First-principles data

transition-state theory on PBEsol with r²SCAN+rVV10's prefactor run on one Pt adatom on the Cu(110) surface biaxially compressed by 3% (remark: not checked against measurements; the adatom is metastable, as it's lower once it enters or rearranges the surface; the prefactor is assumed, and may be tenfold off) finished: site-exchange rate per path with a top-layer atom, 25 °C = 2.4e+09 s⁻¹, site-exchange rate per path with a top-layer atom, 100 °C = 9.1e+09 s⁻¹, site-exchange rate per path with a top-layer atom, 250 °C = 4.2e+10 s⁻¹